DFT results

| Compound | Space group | Case | Theory | Result |
|---|---|---|---|---|
| trigonal InGa2Sb2As | No. 156 | under 6 GPa pressure | PET-OMat-S (machine-learned potential) | cell volume per atom 27 Å3/atom |
| Be2Zn2S3Se | P3m1 | - | DFT-PBEsol | Debye temperature derived from elastic moduli 426.9 K |